Calculated properties

Calculations on K3TaSeS3 [R3m] with DD-r²SCANH with spin-orbit coupling yield a calculated band gap E_g of 4.37 eV.
With HSE06, we obtain for germanium disulfide (GeS2) [I-42d] (temperature: 300) a HSE06 κ_ph(300 K) along the crystallographic c axis from the Peierls–Boltzmann equation of 8.95 W/m·K and a Δκ_L/κ_L from natural to isotopically pure composition (HSE06, 300 K) of 2.8 %.
Calculations on LiGa7N7H [P3m1] with HSE06 yield a mass per unit volume of 5.43 g/cm3 and a decomposition energy (negative if stable) of 57 meV per atom.
With HSE06, we obtain for RbTe2O6 [R-3m] (temperature: 300) a HSE06 κ_ph(300 K) along the crystallographic c axis from the Peierls–Boltzmann equation of 1.48 W/m·K.
Calculations on nickel molybdate (NiMoO4) [Cmcm] with r²SCAN+U yield a bulk elastic modulus of 75 GPa.
With r2SCAN, we obtain for intermetallic Ta2WFe [Fm-3m] (remark: the magnetic order is undecided) a largest site-resolved magnetic moment of 1.66 Bohr magnetons, a saturation magnetization of 0.00 T, a magnitude of the spin polarization at the Fermi level of 0.00 % and an energy advantage of parallel spin alignment over the best alternative arrangement of -3 meV per magnetic atom.
Calculations on KBa3Ti2Nb2O12 [P-4m2] with r2SCAN yield a shear modulus of 111 GPa and a Young's modulus of elasticity of 275 GPa.
With r2SCAN, we obtain for intermetallic YTcRu [Cmcm] a heat of formation of -0.29 eV/atom.
With r2SCAN, we obtain for Cu2CdGeSe2S2 [C2] a magnetization M of 0.00 μ_B/atom.
With Boltzmann equation in r²SCAN, with K's mass set to 133, we obtain for the potassium vanadium molybdenum selenide KVMo2Se6 [P-62m] (temperature: 300, mass of: K, mass: 133.0) a wave-like tunneling fraction of the lattice thermal conductivity at 300 K from the Boltzmann transport equation in r2SCAN with the mass of one element altered of 3.09 %, a four-phonon scattering fraction for heat-carrying modes at 300 K from the Boltzmann transport equation with r2SCAN and an altered atomic mass for one element of 11.9 %, a phonon mean free path at 50% cumulative lattice thermal conductivity at 300 K (BTE, r2SCAN, one element's mass changed) of 26.5 nm, a r2SCAN phonon thermal conductivity in the a direction at 300 K from Boltzmann transport theory with one element's mass artificially altered of 7.87 W/m·K, a b-axis lattice thermal conductivity at 300 K (BTE, r2SCAN) with the atomic mass of one element changed of 7.87 W/m·K and a phonon thermal conductivity in the c direction at 300 K from the BTE with r2SCAN force constants and one element assigned a different mass of 0.65 W/m·K.
Calculations on SrPbNdCoTi2O9 [P3c1] with r²SCAN+rVV10 (remark: 4f levels left out) yield a calculated band gap E_g of 1.85 eV.
With Boltzmann equation in r²SCAN, we obtain for the lanthanum protactinium oxide LaPaO4 [R-3m] (temperature: 300) a lattice thermal conductivity (κ_xx + κ_yy + κ_zz)/3 at 300 K (r2SCAN, BTE) of 9.34 W/m·K, a minimum over directions of the r2SCAN lattice thermal conductivity (LTC) at 300 K of 9.20 W/m·K, a highest-to-lowest directional ratio of lattice thermal conductivity κ_l at 300 K obtained by solving the BTE with r2SCAN force constants of 1.06, a r2SCAN Boltzmann-equation mean phonon linewidth relative to frequency at 300 K of 1.94 % and an off-diagonal share of the lattice thermal conductivity at 300 K from r2SCAN Boltzmann transport of 3.24 %.